First-principles data

[LAK ΔSCF on r2SCAN geometries] amorphous InGaZnO4 of low density (5.24 g/cm³), O atom (neighbours Ga at 1.86 Å (which has 4 O), In at 2.20 Å (5 O), In at 2.32 Å (5 O), In at 2.43 Å (5 O); 2.75 Å from the defect) at an O vacancy holding one H (charge +1; as H on metal; the missing O was bonded to 1 In, 1 Ga and 1 Zn; nearest metals Zn at 1.8 Å, In at 2.0 Å, Ga at 2.8 Å, Zn at 3.0 Å and Zn at 3.3 Å) (remark: not checked against measurements; a learned potential made the glass; the structure isn't a minimum in HSE06; without the cell's charged background, about 0.2 eV higher per unit of positive charge): XPS chemical shift ΔEb of the O 1s level relative to its mean in the defect-free film = 0.15 eV
[r2SCAN ΔSCF on r2SCAN+rVV10 geometries] amorphous SiO2 after drying, with 1.4 free OH/nm² and exposed, strained Si centers, O atom (in C2H3O2; bonded to C, and to Si of the surface) of reacted acetic acid (split into C2H3O2 (on Si) and H (on O)), surface concentration Γ = 0.69 nm⁻² (remark: not checked against measurements; one small patch, and a learned potential made the glass; the surface is metastable, as it has a lower form; other products may be lower): O 1s binding energy shift relative to O bonded to C in gas-phase AcOH = 0.98 eV, initial-state contribution to the O 1s core-level shift relative to O bonded to C in gas-phase AcOH = 2.01 eV, screening contribution to the O 1s binding energy shift with respect to O bound to C in gaseous AcOH = -1.03 eV
[PBEsol ΔSCF on HSE06 geometries] (111)Si/SiO2 structure, O atom (bonded to 2 Si at 1.59 to 1.60 Å with an angle of 164°; 6.0 Å into the amorphous SiO2 from the interface) in a stack (remark: atoms' shifts narrowly missed their lab check; one small model of the interface): ΔBE(O 1s) vs. the amorphous SiO2 interior mean = 0.03 eV, initial-state contribution to the O 1s core-level shift relative to the mean line inside the amorphous SiO2 = 0.02 eV, final-state screening component of the O 1s XPS shift from the mean line in the bulk-like region of the amorphous SiO2 = 0.01 eV
[r2SCAN ΔSCF] non-crystalline In-Ga oxide of metal composition In:Ga = 2:1, O atom (of a hydroxyl; neighbours In at 2.17 Å (which has 6 O), In at 2.21 Å (6 O), In at 2.34 Å (6 O); H at 1.007 Å; 1.01 Å from the defect) at interstitial H (charge -1; as a hydroxyl; nearest metals In at 2.4 Å, In at 2.6 Å, In at 2.7 Å, In at 2.8 Å and Ga at 3.1 Å) (remark: a learned potential made the glass; metals trap two of the electrons, and in HSE06 such forms are almost never as stable as charge +1; without the cell's charged background, about 0.2 eV higher per unit of positive charge): XPS chemical shift ΔEb of the O 1s level relative to its mean in the defect-free film = 1.32 eV
[r2SCAN ΔSCF] rutile germanium(IV) oxide (P42/mnm), As replacing Ge, charge -1, atom: O with 2 Ge at 1.84 to 1.85 Å and 1 As at 2.03 Å, 2.0 Å from the defect (remark: such values missed their lab check): ΔEB(O 1s) relative to the perfect crystal = -1.10 eV, O 1s initial-state CLS vs. defect-free bulk = -0.78 eV, screening contribution to the O 1s binding-energy shift with respect to the pristine crystal = -0.32 eV
[PBEsol ΔSCF on r2SCAN geometries] β-gallium sesquioxide, Bi replacing Ga, charge 0, on the Ga site with 6 O at 1.94 to 2.07 Å, atom: O with 2 Ga at 1.81 Å and 1 Bi at 2.22 Å, 2.2 Å from the defect (remark: such values missed their lab check): oxygen 1s core-electron binding energy minus its value at the same site in the defect-free lattice = -0.52 eV, O 1s BE shift referenced to the mean over O sites in the pristine host = -0.41 eV
[HSE06 ΔSCF] monoclinic-phase (001) HfO2 on top of a-SiO2, O atom (bonded to 3 Hf at 2.07 to 2.10 Å; 2.8 Å from the defect's centre; 3.2 Å into the monoclinic HfO2 from the interface) at an O vacancy with added 2 H (charge 0; 1.2 Å into the monoclinic HfO2 from the interface) in a stack (remark: atoms' shifts narrowly missed their lab check; one small model of the interface): XPS binding-energy shift of O 1s from the same atom's defect-free value = -0.07 eV
[HSE06 ΔSCF on r2SCAN geometries] amorphous phase of In-Ga-Zn-O with 10:1:1 cation stoichiometry, O atom (neighbours Ga at 2.05 Å (which has 6 O), In at 2.13 Å (6 O), In at 2.15 Å (5 O), In at 2.19 Å (6 O)), pristine structure from quench run 3 (remark: not checked against measurements; a learned potential made the glass): XPS chemical shift ΔEb of the O 1s level relative to its mean in the defect-free film = 0.39 eV
[HSE06 ΔSCF on r2SCAN+rVV10 geometries] OH-terminated amorphous Al2O3 (7.2 OH nm⁻²), O atom (bonded to H and C; donating an H bond to O) of intact adsorbed hexafluoroacetylacetone (enol), surface concentration Γ = 0.90 nm⁻² (remark: not checked against measurements; one small patch, and a learned potential made the glass; the surface is metastable, as it has a lower form): core-level O 1s binding-energy shift (relative to O bonded to H and C in gaseous Hhfac) = -1.47 eV
[r2SCAN ΔSCF] amorphous In-Ga-Zn oxide (In:Ga:Zn = 4:1:1), O atom (of a hydroxyl; neighbours Ga at 1.85 Å (which has 4 O), In at 2.16 Å (4 O); H at 1.007 Å; 1.01 Å from the defect) at an O vacancy holding two H (charge +2; as one H on metal and a hydroxyl; the missing O was bonded to 2 In, 1 Ga and 1 Zn; nearest metals In at 1.6 Å, Ga at 2.4 Å, In at 2.5 Å, Zn at 2.8 Å and In at 3.7 Å) (remark: a learned potential made the glass; without the cell's charged background, about 0.2 eV higher per unit of positive charge): XPS chemical shift ΔEb of the O 1s level relative to its mean in the defect-free film = 1.37 eV
[LAK ΔSCF on r2SCAN geometries] non-crystalline Ga-Zn oxide of metal composition Ga:Zn = 1:2, O atom (neighbours Ga at 1.86 Å (which has 4 O), Zn at 2.01 Å (3 O), Zn at 2.05 Å (4 O), Zn at 2.15 Å (4 O); 2.57 Å from the defect) at an O vacancy holding one H (charge -1; as H on metal; the missing O was bonded to 1 Ga and 3 Zn; nearest metals Zn at 1.5 Å, Zn at 1.6 Å, Zn at 1.8 Å, Zn at 2.0 Å and Zn at 3.3 Å) (remark: not checked against measurements; a learned potential made the glass; metals trap two of the electrons, and in HSE06 such forms are almost never as stable as charge +1; without the cell's charged background, about 0.2 eV higher per unit of positive charge): XPS chemical shift ΔEb of the O 1s level relative to its mean in the defect-free film = 0.14 eV
[r2SCAN ΔSCF] amorphous phase of In-Ga-Zn-O with 4:2:3 cation stoichiometry, O atom (neighbours Zn at 1.93 Å (which has 4 O), Zn at 1.99 Å (4 O), Zn at 2.00 Å (4 O), In at 2.14 Å (5 O); 2.71 Å from the defect) at interstitial H (charge -1; as H on metal; nearest metals Zn at 1.8 Å, In at 1.9 Å, Zn at 3.0 Å, Zn at 3.1 Å and In at 3.2 Å) (remark: not checked against measurements; a learned potential made the glass; usually not the lowest form at this charge; without the cell's charged background, about 0.2 eV higher per unit of positive charge): XPS chemical shift ΔEb of the O 1s level relative to its mean in the defect-free film = -0.02 eV
[HSE06 ΔSCF on r2SCAN+rVV10 geometries] silicon (100) surface in the 2×1 reconstruction with one chlorine atom bonded to each dimer atom, O atom (bonded to 2 Si of the surface) of reacted N2O (split into N2 (with no bond to the surface) and O (on Si)), surface concentration Γ = 0.85 nm⁻² (remark: not checked against measurements; other products may be lower): O 1s binding energy shift relative to O bonded to N in gas-phase N2O = -4.65 eV
[PBEsol ΔSCF on HSE06 geometries] La-doped HfO2/SiO2/Si(001), O atom (bonded to 2 Si at 1.62 to 1.73 Å with an angle of 153°; 1.7 Å from the defect's centre; at the Si/SiO2 interface at the channel's upper face) at a Si dangling bond (backed by two Si and one O) (charge -1; 0.2 Å into the Si from the Si/SiO2 interface at the channel's upper face) in a stack (remark: atoms' shifts narrowly missed their lab check; one small model of the interface): shift in the oxygen 1s binding energy from its average in the interior of the amorphous SiO2 on the channel's upper face in the structure without the defect = -2.02 eV, initial-state part of the O 1s shift (relative to the mean line inside the amorphous SiO2 on the channel's upper face without the defect) = -0.75 eV, final-state (screening) part of the O 1s shift (relative to the mean line inside the amorphous SiO2 on the channel's upper face without the defect) = -1.27 eV
[LAK ΔSCF on r2SCAN geometries] amorphous phase of In-Ga-Zn-O with 1:3:2 cation stoichiometry, O atom (of a hydroxyl; neighbours Ga at 1.99 Å (which has 5 O), Ga at 2.02 Å (4 O), In at 2.43 Å (5 O); H at 0.971 Å; 0.97 Å from the defect) at an O vacancy holding two H (charge +2; as one H on metal and a hydroxyl; the missing O was bonded to 2 In, 1 Ga and 1 Zn; nearest metals Ga at 1.7 Å, In at 2.2 Å, Zn at 2.6 Å, In at 2.7 Å and Ga at 3.7 Å) (remark: a learned potential made the glass; without the cell's charged background, about 0.2 eV higher per unit of positive charge): XPS chemical shift ΔEb of the O 1s level relative to its mean in the defect-free film = 2.46 eV
[r2SCAN ΔSCF] amorphous phase of In-Ga-Zn-O with 2:1:1 cation stoichiometry, O atom (neighbours In at 2.17 Å (which has 6 O), In at 2.18 Å (5 O), In at 2.19 Å (5 O), In at 2.24 Å (6 O)), pristine structure from quench run 3 (remark: not checked against measurements; a learned potential made the glass): XPS chemical shift ΔEb of the O 1s level relative to its mean in the defect-free film = -0.40 eV
[PBEsol ΔSCF on r2SCAN+rVV10 geometries] TiN(111) with a complete O monolayer at the would-be N positions and 1/3 ML of H bound to O, O atom (bonded to Ru, and to 2 Ti of the surface) of intact adsorbed RuO4, surface concentration Γ = 1.08 nm⁻² (remark: not checked against measurements; an idealized termination; partly dissociated, with a bond stretched by over 18%; a bond of the surface opens): chemical shift of the oxygen 1s binding energy relative to oxygen bonded to ruthenium in RuO4 vapour, corrected by adding the work function of the adsorbate-free surface = -5.50 eV
[r2SCAN ΔSCF on HSE06 geometries] a-HfO2/a-InGaZn4O7 stack, O atom (bonded to 1 H at 0.97 Å, 1 Zn at 1.98 Å and 1 Hf at 2.24 Å; bonded to the added H; 1.2 Å into the amorphous InGaZn4O7 from the interface) at an O vacancy with added NH (charge +4; 0.4 Å into the amorphous InGaZn4O7 from the interface) in a stack (remark: atoms' shifts narrowly missed their lab check; one small model of the interface; includes a wider rearrangement of the stack; atoms move off their sites; the passivant doesn't stay bonded at the defect): O 1s core-level shift with respect to the mean binding energy in the interior of a-InGaZn4O7 without the defect = 2.26 eV
[LAK ΔSCF on r2SCAN geometries] In2O3 in the amorphous phase, O atom (of a hydroxyl; neighbours In at 2.17 Å (which has 5 O), In at 2.19 Å (5 O), In at 2.61 Å (6 O); H at 0.971 Å; 0.97 Å from the defect) at an O vacancy holding two H (charge +2; as one H on metal and a hydroxyl; the missing O was bonded to 4 In; nearest metals In at 1.9 Å, In at 2.2 Å, In at 2.3 Å, In at 2.5 Å and In at 3.7 Å) (remark: a learned potential made the glass; without the cell's charged background, about 0.2 eV higher per unit of positive charge): XPS chemical shift ΔEb of the O 1s level relative to its mean in the defect-free film = 2.52 eV
[HSE06 ΔSCF on r2SCAN geometries] hafnium zirconate (Pc), Al–vacancy complex (Al_Hf–v_O), polar orthorhombic phase, Hf and Zr in alternate (001) planes, charge -1, on the O site with 2 Hf at 2.13 to 2.25 Å and 2 Zr at 2.13 to 2.26 Å, atom: O with 1 Al at 1.93 Å, 2 Zr at 2.06 to 2.26 Å and 1 Hf at 2.57 Å, 1.9 Å from the defect (remark: such values missed their lab check): oxygen 1s core-electron binding energy minus its value at the same site in the defect-free lattice = -0.58 eV, O 1s BE shift referenced to the mean over O sites in the pristine host = -0.34 eV
[r2SCAN ΔSCF] rutile titanium(IV) oxide, Zn replacing Ti, charge -2, atom: O with 2 Ti at 1.87 to 1.88 Å and 1 Zn at 2.07 Å, 2.1 Å from the defect (remark: such values missed their lab check): ΔEB(O 1s) relative to the perfect crystal = -0.17 eV, O 1s initial-state CLS vs. defect-free bulk = -0.18 eV, screening contribution to the O 1s binding-energy shift with respect to the pristine crystal = 0.01 eV
[HSE06 ΔSCF] (001)Ge/GeO2 structure, O atom (bonded to 2 Ge at 1.73 to 1.74 Å with an angle of 128°; 4.8 Å into the amorphous GeO2 from the interface) in a stack (remark: atoms' shifts narrowly missed their lab check; one small model of the interface): ΔBE(O 1s) vs. the amorphous GeO2 interior mean = 0.26 eV
[LAK ΔSCF on r2SCAN geometries] non-crystalline In-Ga oxide of metal composition In:Ga = 1:1, O atom (of those within 4 Å) whose 1s level changes most at an O vacancy (charge 0) (remark: not checked against measurements; a learned potential made the glass; some sites may ionize in a larger cell; some sites aren't minima in HSE06; some sites include a lasting rearrangement of the glass): mean O 1s core-level binding-energy shift over 16 sites (relative to the O mean in the defect-free film) = -0.17 eV, O 1s core-level binding energy shift relative to the O average in the defect-free film (minimum over 16 sites) = -0.93 eV, ΔBE(O 1s) relative to the O mean in the defect-free film (max of 16 sites) = 1.20 eV, site-to-site variation (1σ) in the O 1s core-level shift across 16 sites = 0.49 eV